Calculated properties

We ran HSE on the (010) facet of Ag2HgGeSe3Te (Cm) (8.4 Å film) and found that its calculated band gap is 1.96 eV.
When the (11-20) facet of LaPbSbO6 (P312) (8.2 Å film) is calculated with HISS, the E_vac − E_CBM is 4.59 eV.